Relaxed structures from a DFT study of interstitial H near the interface of HfO2 on Ge(001)

They can include metastable forms and reference structures, such as a clean host or a free molecule. Learned potentials proposed many of the starting structures, and made any amorphous part.

A periodic cell (Ge88H5Hf37O86, charge +1), relaxed in r2SCAN:
216
Lattice="11.3521 0 0 0 11.3521 0 -0.0988 -0.4446 27.7928" pbc="T T T"
Ge 0.327 2.406 0.461
Ge 8.146 5.494 0.527
Ge 5.86 7.928 0.487
Ge 11.127 8.714 0.452
Ge 2.635 0.023 0.617
Ge 5.111 3.198 0.615
Ge 3.284 4.951 0.599
Ge 8.823 11.215 0.693
Ge 9.83 6.988 1.667
Ge 7.083 9.755 1.702
Ge 4.2 1.355 1.911
Ge 1.45 4.059 1.914
Ge 4.181 6.861 1.895
Ge 6.918 4.06 2.018
Ge 1.3 9.868 1.982
Ge 10.086 1.366 2.068
Ge 11.299 5.583 3.135
Ge 2.781 8.384 3.245
Ge 8.489 8.388 3.226
Ge 5.672 11.209 3.171
Ge 8.49 2.725 3.335
Ge 2.779 2.657 3.421
Ge 5.627 5.579 3.423
Ge 0.018 11.246 3.512
Ge 1.365 6.952 4.644
Ge 4.239 9.827 4.646
Ge 7.07 1.247 4.674
Ge 9.914 4.217 4.679
Ge 7.082 7.03 4.736
Ge 9.867 9.786 4.736
Ge 4.207 4.122 4.773
Ge 1.426 1.308 4.893
Ge 5.676 2.7 6.111
Ge 2.787 5.575 6.112
Ge 8.508 5.615 6.135
Ge 5.639 8.439 6.115
Ge 11.329 8.373 6.093
Ge 8.476 11.235 6.124
Ge 11.327 2.81 6.152
Ge 2.888 11.222 6.186
Ge 9.878 1.365 7.508
Ge 7.079 4.161 7.515
Ge 4.207 7.003 7.519
Ge 1.41 9.779 7.514
Ge 7.051 9.863 7.539
Ge 4.294 1.324 7.591
Ge 1.409 4.206 7.585
Ge 9.942 7.006 7.573
Ge 0.03 -0.046 8.851
Ge 5.644 5.586 8.922
Ge 8.473 8.433 8.931
Ge 5.709 -0.082 9.007
Ge 2.862 2.78 8.967
Ge 8.507 2.794 8.958
Ge -0.003 5.607 9.01
Ge 2.812 8.404 8.973
Ge 9.737 10.118 10.209
Ge 1.42 1.33 10.311
Ge 7.067 7.013 10.334
Ge 4.261 9.816 10.337
Ge 7.111 1.394 10.395
Ge 4.259 4.214 10.426
Ge 9.964 4.166 10.396
Ge 1.434 6.992 10.452
H 10.649 9.207 11.287
Ge 2.853 -0.085 11.678
Ge 8.557 5.671 11.725
Ge 0.044 2.704 11.77
Ge 5.691 2.778 11.804
Ge 5.64 8.392 11.76
Ge 8.567 0.099 11.898
Ge 2.788 5.563 11.884
Ge 0.278 8.251 12.238
Ge 4.182 1.357 13.116
Ge 7.298 4.105 13.111
Ge 7.071 9.929 13.059
Ge 1.342 4.13 13.267
Ge 4.221 6.994 13.262
Ge 10.125 1.37 13.408
Ge 9.9 6.944 13.409
Ge 1.633 9.992 13.366
Ge 5.937 5.666 14.296
Ge 5.556 -0.12 14.437
Ge 8.238 8.4 14.53
Ge 2.716 2.603 14.616
Ge 9.122 3.288 14.575
Ge 10.851 5.044 14.557
O 6.814 7.259 14.691
Ge 3.289 8.778 14.686
Ge 0.436 0.188 14.891
O 4.454 10.071 15.28
H 6.351 0.586 15.545
O 1.639 1.425 15.562
O 3.871 3.236 15.708
H -0.048 5.299 15.984
O 5.898 5.263 16.018
O 8.079 8.871 16.237
O 8.676 3.05 16.264
O 3.048 5.797 16.258
O 2.598 8.544 16.251
O 11.043 10.806 16.257
O 8.51 5.988 16.651
Hf 6.637 7.163 16.851
O -0.003 7.953 17.033
O 5.027 8.15 17.168
O 4.347 0.666 17.445
Hf 4.063 4.496 17.355
Hf 1.873 6.947 17.419
O 8.092 0.592 17.536
O 5.797 3.098 17.513
Hf 7.513 4.22 17.453
Hf 4.117 9.882 17.627
O 2.143 10.666 17.588
O 2.344 3.32 17.888
O 0.306 5.663 17.868
Hf 2.417 1.271 17.987
Hf 0.322 9.757 17.975
Hf 6.242 1.215 18.092
Hf 8.154 9.911 18.116
Hf 9.874 6.756 18.174
O 6.17 10.377 18.151
O 5.855 5.7 18.34
O 7.669 7.786 18.511
Hf 9.733 1.589 18.603
O 0.489 1.302 18.657
O 9.94 10.889 18.672
O 2.87 5.648 18.8
O 10.471 3.539 18.91
O 8.32 5.31 18.941
O 1.938 8.371 18.878
O 8.019 2.768 18.97
O 9.984 8.619 19.03
Hf 1.002 4.22 19.142
O 4.073 9.921 19.637
O 2.845 1.077 19.939
Hf 6.803 6.51 19.925
O 5.808 0.964 19.996
O 4.236 3.694 19.973
O 0.619 10.291 20.024
O 10.255 6.134 20.081
O 7.899 10.226 20.152
Hf 9.135 4.15 20.434
O 6.005 8.219 20.544
O 10.035 1.473 20.651
O 1.204 2.908 20.741
Hf 2.456 9.136 20.733
Hf 9.838 9.929 20.706
Hf 3.417 5.413 20.798
Hf 5.868 10.284 20.774
Hf 0.879 0.905 20.898
O 1.314 5.403 20.869
Hf 4.436 2.059 21.041
O 7.886 5.541 21.315
O 3.348 7.372 21.264
O 5.379 5.792 21.431
O 9.411 8.336 21.846
O 10.487 4.366 21.92
Hf 10.897 6.615 21.927
O 8.098 3.123 21.98
O 0.791 8.295 21.958
O 4.137 9.571 22.076
O 1.92 10.833 22.082
O 10.721 10.956 22.261
O 5.318 0.357 22.378
Hf 5.101 7.774 22.394
O 3.119 1.776 22.53
Hf 0.998 3.93 22.517
O 8.063 0.331 22.559
O 3.037 4.448 22.559
Hf 9.42 1.695 22.697
O 5.32 3.147 22.657
Hf 6.775 4.539 22.7
O 6.678 9.293 22.732
O 0.288 1.924 23.038
O 6.709 6.749 23.347
Hf 3.541 -0.132 23.392
O 9.513 6.397 23.436
Hf 0.575 9.724 23.402
O 0.77 5.819 23.455
Hf 8.324 8.15 23.656
Hf 6.689 -0.199 23.935
Hf 3.731 3.252 24.033
O 2.422 9.656 24.23
O 4.533 7.465 24.313
O 9.499 3.355 24.42
O 10.307 8.923 24.397
O 1.646 3.622 24.564
O 7.262 4.644 24.633
O 9.607 0.906 24.672
O 4.881 10.449 24.747
O 2.853 1.349 24.92
O 7.994 9.864 24.904
O 6.955 1.528 25.011
Hf 0.862 1.661 25.025
O 4.698 4.728 24.962
O 0.373 -0.323 25.08
Hf 9.243 5.34 25.091
Hf 5.999 6.281 25.271
Hf 1.379 5.678 25.407
O 8.049 7.012 25.478
Hf 3.603 8.797 25.608
Hf 9.787 10.475 25.594
Hf 8.569 2.249 25.823
O 2.156 7.427 25.831
O 10.933 5.676 26.111
O 10.974 2.288 26.622
O 5.216 7.797 26.649
O 8.578 4.084 26.937
O 2.457 4.719 26.85
O 8.639 0.424 27.023
H 5.501 2.344 27.012
H 0.409 7.91 26.962
O 3.291 9.906 27.253
O 1.447 0.791 27.621
O 6.674 6.022 27.614
O 9.912 9.625 27.599

A periodic cell (Ge88H5Hf37O86, charge +1), relaxed in r2SCAN:
216
Lattice="11.3521 0 0 0 11.3521 0 -0.0988 -0.4446 27.7928" pbc="T T T"
Ge 11.065 8.73 0.45
Ge 0.291 2.421 0.465
Ge 8.113 5.491 0.527
Ge 5.831 7.916 0.513
Ge 2.609 0.071 0.589
Ge 5.087 3.192 0.627
Ge 3.269 4.949 0.625
Ge 8.76 11.241 0.691
Ge 9.794 6.983 1.675
Ge 7.051 9.746 1.723
Ge 4.178 1.351 1.924
Ge 1.426 4.054 1.926
Ge 4.163 6.842 1.927
Ge 1.281 9.87 1.943
Ge 6.901 4.043 2.022
Ge 10.061 1.35 2.07
Ge 11.265 5.567 3.153
Ge 2.748 8.376 3.249
Ge 8.463 8.37 3.246
Ge 5.632 11.189 3.195
Ge 2.752 2.64 3.437
Ge 8.467 2.705 3.35
Ge 5.611 5.549 3.445
Ge -0.011 11.206 3.506
Ge 7.053 1.213 4.696
Ge 9.897 4.178 4.701
Ge 1.337 6.932 4.659
Ge 4.207 9.797 4.669
Ge 4.19 4.091 4.797
Ge 7.066 6.997 4.752
Ge 9.85 9.747 4.765
Ge 1.403 1.259 4.888
Ge 5.649 2.652 6.14
Ge 2.761 5.541 6.13
Ge 11.308 8.331 6.137
Ge 5.629 8.41 6.125
Ge 11.301 2.733 6.16
Ge 8.49 5.577 6.154
Ge 2.84 11.172 6.213
Ge 8.447 11.185 6.159
Ge 9.89 1.272 7.544
Ge 7.069 4.113 7.534
Ge 4.188 6.988 7.52
Ge 4.271 1.252 7.613
Ge 1.404 4.109 7.577
Ge 9.916 6.945 7.613
Ge 1.37 9.74 7.579
Ge 7.038 9.791 7.591
Ge 8.506 2.712 8.948
Ge 5.614 5.559 8.908
Ge 2.816 2.665 9
Ge 0 5.499 8.99
Ge 2.818 8.371 9.009
Ge 8.493 8.407 8.998
Ge 5.642 11.171 9.047
Ge 11.314 11.201 8.972
Ge 7.036 6.965 10.338
Ge 1.457 1.162 10.404
Ge 7.121 1.28 10.352
Ge 9.976 4.054 10.397
Ge 4.243 4.159 10.379
Ge 1.392 6.93 10.401
Ge 4.13 9.846 10.483
Ge 9.884 9.826 10.467
Ge 5.737 2.738 11.707
Ge 8.532 5.566 11.675
Ge 0.028 2.537 11.803
Ge -0.035 8.325 11.805
Ge 5.637 8.41 11.775
Ge 8.54 0.008 11.906
Ge 2.728 5.461 11.856
Ge 2.59 11.037 12.039
H 0.926 9.221 12.636
Ge 4.151 1.39 12.917
Ge 7.399 3.916 13.07
Ge 4.316 6.826 13.149
Ge 9.925 6.896 13.205
Ge 6.977 9.932 13.171
Ge 1.329 4.008 13.268
Ge 10.187 1.093 13.477
Ge 6.115 5.53 14.229
Ge 5.367 -0.006 14.419
Ge 8.38 8.393 14.425
Ge 9.239 3.12 14.548
Ge 10.841 5.023 14.456
Ge 2.913 2.661 14.588
O 7.004 7.116 14.619
Ge 10.78 10.278 14.969
O 3.951 10.509 15.293
Ge 2.05 10.899 15.345
Ge 3.784 7.511 15.43
H 6.152 0.713 15.557
O 3.958 3.547 15.648
O 2.15 1.389 15.697
H 11.283 5.383 15.861
O 6.062 5.221 16.021
O 8.189 8.741 16.213
O 8.755 2.996 16.282
O 3.262 6.049 16.349
O 2.615 8.509 16.307
O 5.113 8.186 16.475
O 8.582 5.942 16.669
Hf 6.85 7.104 16.741
O 10.496 10.675 16.72
O -0.005 7.952 17.073
O 2.039 10.701 17.252
Hf 7.595 4.149 17.4
Hf 4.19 4.455 17.445
Hf 4.235 9.953 17.416
O 4.332 0.679 17.533
O 5.83 3.076 17.537
O 8.202 0.557 17.612
Hf 1.746 6.994 17.555
O 6.203 10.331 17.72
O 2.406 3.311 17.855
O 0.265 5.65 17.933
Hf 6.292 1.161 18.033
Hf 2.408 1.305 17.984
Hf 8.302 9.895 18.041
Hf 9.849 6.745 18.196
Hf 0.174 9.723 18.237
O 5.733 5.817 18.308
O 7.61 7.786 18.488
O 0.488 1.398 18.655
Hf 9.748 1.605 18.66
O 2.81 5.606 18.784
O 10.437 3.596 18.914
O 8.26 5.277 18.939
O 9.858 8.683 18.886
O 8.008 2.731 18.982
O 1.732 8.291 19.017
Hf 1.003 4.163 19.134
O 9.908 10.979 19.267
O 4.039 9.823 19.442
O 5.747 0.91 19.902
O 2.896 1.145 19.939
O 4.285 3.744 19.886
Hf 6.751 6.505 19.892
O 1.056 10.489 19.888
O 7.574 10.208 19.965
O 10.161 6.237 20.131
Hf 9.108 4.137 20.469
O 5.931 8.197 20.525
O 10.043 1.771 20.75
Hf 5.685 10.267 20.724
O 1.246 2.934 20.771
O 1.259 5.424 20.846
Hf 3.382 5.438 20.782
Hf 2.444 9.18 20.763
Hf 0.886 0.925 20.907
Hf 4.455 2.098 20.986
Hf 9.213 10.31 21.142
O 7.835 5.536 21.308
O 3.334 7.369 21.278
O 5.344 5.803 21.451
Hf 10.911 6.684 21.934
O 9.367 8.485 21.909
O 8.056 3.141 22.04
O 10.462 4.378 21.952
O 0.818 8.357 21.972
O 4.116 9.594 22.034
O 1.95 10.895 22.121
O 10.826 -0.273 22.165
O 5.348 0.378 22.323
O 8.225 0.233 22.389
Hf 5.092 7.759 22.394
O 3.159 1.804 22.513
Hf 0.996 3.976 22.54
O 3.035 4.453 22.514
O 5.32 3.17 22.612
Hf 6.74 4.581 22.724
O 6.697 9.317 22.672
Hf 9.506 1.886 22.779
O 0.284 2.022 23.156
Hf 3.562 -0.071 23.404
O 0.787 5.856 23.448
O 9.529 6.443 23.44
O 6.704 6.776 23.363
Hf 0.579 9.811 23.395
Hf 8.308 8.149 23.698
Hf 6.698 -0.199 23.879
Hf 3.76 3.273 24.005
O 4.537 7.508 24.314
O 2.422 9.739 24.254
O 9.474 3.359 24.424
O 10.314 9 24.391
O 9.445 0.893 24.619
O 1.707 3.665 24.573
O 7.268 4.669 24.651
O 4.951 10.476 24.69
O 2.952 1.391 24.926
O 6.894 1.572 24.879
O 4.722 4.774 24.889
O 7.969 9.876 24.89
O 0.324 -0.213 25.045
Hf 0.962 1.712 25.14
Hf 9.243 5.354 25.108
Hf 5.995 6.309 25.309
Hf 1.402 5.704 25.425
O 8.063 7.026 25.495
Hf 3.588 8.814 25.623
Hf 9.761 10.521 25.603
Hf 8.47 2.26 25.812
O 2.15 7.47 25.82
O 10.945 5.662 26.095
O 10.949 2.311 26.604
O 5.184 7.809 26.665
O 8.558 4.091 26.914
O 2.483 4.773 26.853
H 0.268 7.923 26.923
O 8.563 0.465 27.002
H 5.461 2.355 27.008
O 3.284 9.989 27.196
O 1.455 0.865 27.534
O 6.638 6.016 27.579
O 9.863 9.669 27.578

A periodic cell (Ge88H5Hf37O86, charge +1), relaxed in r2SCAN:
216
Lattice="11.3521 0 0 0 11.3521 0 -0.0988 -0.4446 27.7928" pbc="T T T"
Ge 11.082 8.789 0.446
Ge 0.325 2.463 0.466
Ge 8.16 5.528 0.516
Ge 5.867 7.948 0.502
Ge 2.643 0.103 0.585
Ge 5.124 3.24 0.641
Ge 3.307 5 0.626
Ge 8.771 11.301 0.688
Ge 9.825 7.032 1.674
Ge 7.077 9.789 1.722
Ge 4.207 1.391 1.923
Ge 1.457 4.103 1.921
Ge 4.202 6.89 1.932
Ge 1.302 9.928 1.945
Ge 6.943 4.098 2.027
Ge 10.092 1.396 2.068
Ge 11.297 5.617 3.153
Ge 2.782 8.435 3.238
Ge 8.491 8.416 3.249
Ge 5.662 11.232 3.196
Ge 2.78 2.687 3.435
Ge 8.506 2.757 3.352
Ge 5.651 5.601 3.452
Ge 0.019 11.264 3.515
Ge 1.369 6.998 4.646
Ge 7.088 1.261 4.687
Ge 9.931 4.23 4.712
Ge 4.242 9.841 4.677
Ge 4.223 4.136 4.79
Ge 7.1 7.047 4.771
Ge 9.881 9.798 4.764
Ge 1.43 1.322 4.907
Ge 5.693 2.705 6.132
Ge 2.797 5.609 6.102
Ge -0.016 8.382 6.138
Ge 11.326 2.796 6.194
Ge 8.531 5.629 6.174
Ge 5.662 8.458 6.152
Ge 2.876 11.22 6.215
Ge 8.478 11.237 6.154
Ge 7.102 4.158 7.547
Ge 4.217 7.015 7.535
Ge 4.323 1.299 7.601
Ge 9.896 1.319 7.563
Ge 1.429 4.232 7.568
Ge 9.954 7.004 7.635
Ge 1.403 9.792 7.577
Ge 7.103 9.832 7.601
Ge 2.888 2.798 8.915
Ge 5.657 5.598 8.937
Ge 5.728 -0.119 9.042
Ge 11.309 -0.131 8.968
Ge 8.518 2.763 8.989
Ge 0.057 5.614 9.044
Ge 2.798 8.365 9.008
Ge 8.563 8.471 9.043
Ge 1.427 1.371 10.221
Ge 7.155 1.323 10.438
Ge 4.277 4.195 10.409
Ge 9.992 4.151 10.396
Ge 7.082 7.012 10.358
Ge 4.229 9.809 10.374
Ge 1.358 7.081 10.549
Ge 10.018 9.803 10.564
Ge 2.803 -0.026 11.625
Ge 8.57 5.631 11.727
Ge 0.057 2.639 11.777
Ge 5.705 2.734 11.803
Ge 2.754 5.518 11.843
Ge 5.671 8.431 11.81
Ge 8.636 -0.003 11.925
Ge 0.237 8.637 12.159
H 1.635 10.458 12.242
Ge 4.121 1.379 13.12
Ge 7.5 3.879 13.081
Ge 4.407 6.751 13.146
Ge 10.002 7.014 13.214
Ge 7.05 9.951 13.173
Ge 1.345 4.093 13.261
Ge 10.299 1.161 13.454
Ge 6.187 5.468 14.217
Ge 2.437 9.607 14.361
Ge 5.422 -0.106 14.465
Ge 10.863 5.109 14.469
Ge 8.308 8.344 14.478
Ge 9.346 3.141 14.611
Ge 2.701 2.623 14.694
O 6.925 7.129 14.65
Ge 0.611 -0.007 15.14
O 4.12 10.285 15.299
Ge 3.81 7.284 15.45
H 6.193 0.657 15.575
O 1.655 1.481 15.745
O 3.817 3.358 15.795
H 0.005 5.417 15.873
O 2.402 8.33 15.873
O 6.022 5.185 16
O 8.1 8.738 16.244
O 8.834 2.976 16.343
O 3.168 5.926 16.402
O 10.941 10.998 16.564
O 8.506 5.932 16.679
O 4.914 8.052 16.668
Hf 6.758 7.075 16.782
O -0.052 7.951 17.05
Hf 7.562 4.121 17.387
O 8.14 0.493 17.509
O 4.295 0.697 17.467
O 5.81 3.053 17.54
Hf 1.638 6.942 17.517
Hf 4.136 9.977 17.458
O 2.124 10.562 17.491
Hf 4.094 4.348 17.562
O 6.127 10.303 17.828
Hf 2.327 1.212 17.918
O 2.302 3.268 17.929
Hf 6.264 1.127 18.021
O 0.18 5.647 18.003
Hf 0.192 9.758 18.132
Hf 8.187 9.839 18.114
Hf 9.765 6.729 18.243
O 5.676 5.758 18.315
Hf 9.725 1.554 18.524
O 7.546 7.727 18.52
O 0.463 1.324 18.714
O 2.706 5.575 18.828
O 9.815 8.655 18.824
O 8.199 5.223 18.941
O 1.792 8.282 18.924
O 7.981 2.65 18.963
O 10.387 3.52 18.959
O 9.839 10.924 19.032
Hf 0.931 4.122 19.188
O 4.028 9.824 19.51
O 4.225 3.725 19.836
O 5.711 0.889 19.89
O 2.843 1.07 19.901
Hf 6.673 6.438 19.918
O 7.593 10.199 20.038
O 0.822 10.35 19.987
O 10.062 6.199 20.193
Hf 8.995 4.045 20.471
O 5.913 8.156 20.541
O 10.013 1.48 20.704
Hf 2.425 9.166 20.738
Hf 5.683 10.237 20.743
O 1.247 2.905 20.797
Hf 3.309 5.429 20.801
Hf 0.891 0.88 20.898
Hf 4.392 2.058 20.935
O 1.147 5.417 20.909
Hf 9.332 10.455 21.079
O 7.745 5.439 21.313
O 3.279 7.352 21.28
O 5.27 5.768 21.463
O 10.376 4.027 21.933
Hf 10.925 6.738 21.915
O 9.401 8.611 21.895
O 7.977 3.055 22.048
O 0.831 8.331 22.024
O 4.096 9.555 22.058
O 1.963 10.844 22.094
O 10.856 -0.253 22.306
O 5.334 0.359 22.302
O 8.238 0.218 22.39
Hf 5.061 7.735 22.406
O 3.13 1.771 22.492
O 5.268 3.126 22.543
O 2.975 4.426 22.509
Hf 0.941 3.93 22.58
O 6.652 9.295 22.689
Hf 9.549 1.913 22.773
Hf 6.676 4.525 22.768
O 0.318 1.993 23.216
O 9.492 6.452 23.347
O 6.701 6.758 23.341
Hf 3.563 -0.092 23.39
Hf 0.576 9.797 23.443
O 0.656 5.786 23.473
Hf 8.302 8.195 23.63
Hf 6.705 -0.178 23.85
Hf 3.751 3.246 23.972
O 4.538 7.497 24.331
O 2.419 9.78 24.296
O 9.506 3.389 24.423
O 10.303 8.995 24.422
O 9.422 0.933 24.62
O 1.723 3.668 24.607
O 7.321 4.651 24.674
O 4.818 4.756 24.731
O 4.955 10.473 24.685
O 2.986 1.393 24.921
O 6.86 1.603 24.854
O 7.956 9.893 24.868
O 0.309 -0.214 25.098
Hf 9.281 5.391 25.057
Hf 0.997 1.696 25.18
Hf 6.039 6.321 25.291
Hf 1.392 5.71 25.431
O 8.075 7.044 25.447
Hf 3.608 8.83 25.621
Hf 9.733 10.55 25.596
Hf 8.433 2.316 25.777
O 2.137 7.489 25.758
O 10.944 5.701 26.124
O 10.99 2.354 26.614
O 5.205 7.816 26.657
O 2.563 4.848 26.838
O 8.596 4.124 26.915
H 0.298 7.986 26.923
O 8.55 0.514 26.998
H 5.499 2.407 27.02
O 3.308 9.98 27.219
O 1.504 0.913 27.529
O 6.68 6.05 27.574
O 9.864 9.716 27.579

A periodic cell (Ge88H5Hf37O86, net moment 1 μB), relaxed in r2SCAN:
216
Lattice="11.3521 0 0 0 11.3521 0 -0.0988 -0.4446 27.7928" pbc="T T T"
Ge 0.324 2.399 0.47
Ge 8.138 5.487 0.531
Ge 5.854 7.919 0.494
Ge 11.119 8.701 0.46
Ge 2.63 0.018 0.622
Ge 5.1 3.187 0.62
Ge 3.276 4.942 0.608
Ge 8.819 11.206 0.698
Ge 9.824 6.974 1.677
Ge 7.08 9.742 1.711
Ge 4.198 1.342 1.921
Ge 1.447 4.046 1.926
Ge 4.178 6.849 1.902
Ge 6.914 4.045 2.018
Ge 1.3 9.853 1.981
Ge 10.085 1.352 2.075
Ge 11.29 5.563 3.15
Ge 8.486 8.372 3.237
Ge 5.668 11.193 3.184
Ge 8.485 2.708 3.34
Ge 2.779 8.371 3.253
Ge 2.774 2.639 3.432
Ge 5.624 5.563 3.427
Ge 0.015 11.223 3.513
Ge 1.357 6.942 4.648
Ge 7.074 1.226 4.684
Ge 9.911 4.186 4.695
Ge 7.079 7.009 4.744
Ge 4.24 9.805 4.661
Ge 9.869 9.766 4.747
Ge 4.204 4.106 4.777
Ge 1.423 1.278 4.897
Ge 5.675 2.68 6.114
Ge 2.78 5.562 6.108
Ge 8.506 5.594 6.144
Ge 5.649 8.423 6.132
Ge 11.325 8.354 6.112
Ge 8.48 11.214 6.139
Ge 11.312 2.753 6.167
Ge 2.878 11.193 6.199
Ge 7.078 4.135 7.523
Ge 4.201 6.987 7.518
Ge 1.394 9.769 7.543
Ge 4.293 1.302 7.588
Ge 9.888 1.305 7.557
Ge 1.399 4.175 7.557
Ge 9.92 6.992 7.586
Ge 7.078 9.83 7.561
Ge -0.017 -0.136 8.943
Ge 2.852 2.767 8.944
Ge 5.636 5.568 8.919
Ge 5.72 -0.102 8.997
Ge 8.502 2.758 8.97
Ge -0.012 5.565 8.978
Ge 2.797 8.368 8.976
Ge 8.517 8.454 8.985
Ge 1.431 1.31 10.284
Ge 7.068 6.995 10.309
Ge 4.275 9.79 10.317
Ge 7.137 1.336 10.412
Ge 9.954 4.147 10.395
Ge 4.256 4.184 10.411
Ge 1.39 6.95 10.424
Ge 9.96 9.832 10.463
Ge 2.897 -0.081 11.644
Ge 8.521 5.651 11.719
Ge 0.046 2.677 11.765
Ge 5.699 2.751 11.797
Ge 5.644 8.377 11.752
Ge 8.621 0.013 11.881
Ge 2.771 5.546 11.856
Ge 0.012 8.358 11.888
H 0.093 11.094 12.381
Ge 4.165 1.37 13.116
Ge 7.241 4.126 13.121
Ge 7.045 9.938 13.062
Ge 1.241 10.174 13.054
Ge 4.141 7.041 13.224
Ge 1.318 4.133 13.256
Ge 9.893 6.988 13.309
Ge 10.082 1.39 13.407
Ge 5.861 5.709 14.294
Ge 5.521 -0.11 14.434
Ge 10.817 5.1 14.501
Ge 8.22 8.399 14.509
Ge 2.708 2.632 14.629
Ge 9.093 3.328 14.567
Ge 3.112 8.915 14.629
O 6.789 7.266 14.697
Ge 0.411 0.28 14.985
O 4.361 10.123 15.271
H 6.316 0.573 15.558
O 1.674 1.466 15.655
O 3.878 3.28 15.7
H 11.284 5.381 15.916
O 5.871 5.291 16.021
O 2.545 8.572 16.225
O 8.07 8.874 16.232
O 8.687 3.079 16.274
O 3.033 5.818 16.267
O 11.029 10.873 16.344
O 8.49 6.008 16.662
Hf 6.622 7.185 16.845
O -0.028 7.977 17.051
O 5 8.162 17.171
Hf 7.511 4.239 17.446
Hf 4.061 4.524 17.352
Hf 1.854 6.968 17.411
O 8.094 0.602 17.533
O 4.341 0.689 17.455
O 5.798 3.113 17.513
Hf 4.108 9.9 17.608
O 2.138 10.677 17.612
O 2.345 3.339 17.901
O 0.297 5.685 17.874
Hf 2.413 1.289 17.98
Hf 0.313 9.771 18.007
Hf 6.241 1.231 18.084
Hf 8.15 9.92 18.111
O 6.163 10.389 18.14
Hf 9.862 6.775 18.177
O 5.842 5.716 18.346
O 7.657 7.8 18.513
Hf 9.73 1.604 18.6
O 0.489 1.309 18.68
O 9.922 10.907 18.716
O 2.859 5.668 18.807
O 10.472 3.553 18.912
O 8.314 5.317 18.946
O 1.925 8.377 18.887
O 8.019 2.777 18.973
O 9.964 8.636 19.047
Hf 1 4.246 19.144
O 4.064 9.93 19.629
O 2.844 1.094 19.947
Hf 6.798 6.519 19.922
O 5.802 0.977 19.988
O 4.237 3.711 19.984
O 0.611 10.297 20.043
O 10.247 6.147 20.086
O 7.874 10.232 20.152
Hf 9.131 4.155 20.435
O 5.997 8.228 20.545
O 10.033 1.505 20.66
O 1.207 2.929 20.745
Hf 2.453 9.147 20.733
Hf 9.81 9.953 20.722
Hf 3.411 5.428 20.801
Hf 5.849 10.293 20.759
Hf 0.879 0.923 20.895
O 1.307 5.422 20.879
Hf 4.431 2.069 21.037
O 7.879 5.546 21.315
O 3.345 7.385 21.272
O 5.374 5.805 21.437
O 10.482 4.375 21.924
Hf 10.894 6.625 21.93
O 9.405 8.346 21.855
O 8.093 3.131 21.987
O 0.792 8.301 21.968
O 4.137 9.584 22.073
O 1.919 10.845 22.085
O 10.718 10.972 22.268
O 5.321 0.366 22.374
Hf 5.103 7.784 22.397
O 3.12 1.786 22.536
Hf 0.994 3.941 22.522
O 8.075 0.33 22.557
O 3.032 4.46 22.564
Hf 9.422 1.708 22.703
O 5.316 3.156 22.662
Hf 6.77 4.548 22.701
O 6.677 9.295 22.738
O 0.287 1.936 23.044
Hf 3.542 -0.122 23.392
O 9.509 6.401 23.44
O 6.707 6.755 23.352
Hf 0.574 9.736 23.401
O 0.764 5.826 23.462
Hf 8.322 8.154 23.662
Hf 6.692 -0.197 23.927
Hf 3.727 3.26 24.035
O 2.424 9.664 24.229
O 4.533 7.472 24.315
O 9.495 3.356 24.424
O 10.309 8.928 24.4
O 1.644 3.628 24.569
O 7.257 4.65 24.634
O 9.613 0.908 24.676
O 4.883 10.457 24.745
O 2.852 1.356 24.923
O 7.996 9.87 24.906
O 6.963 1.528 25.007
Hf 0.86 1.665 25.032
O 4.692 4.736 24.969
O 0.375 -0.319 25.085
Hf 9.237 5.341 25.095
Hf 5.995 6.286 25.277
Hf 1.376 5.681 25.415
O 8.047 7.016 25.483
Hf 3.601 8.801 25.609
Hf 9.79 10.476 25.601
Hf 8.573 2.245 25.831
O 2.156 7.431 25.829
O 10.927 5.675 26.113
O 10.973 2.287 26.628
O 5.21 7.797 26.654
O 8.573 4.082 26.935
O 2.446 4.724 26.86
O 8.639 0.419 27.027
H 5.485 2.336 27.013
H 0.391 7.899 26.965
O 3.289 9.912 27.247
O 1.445 0.787 27.621
O 6.666 6.014 27.61
O 9.909 9.618 27.6
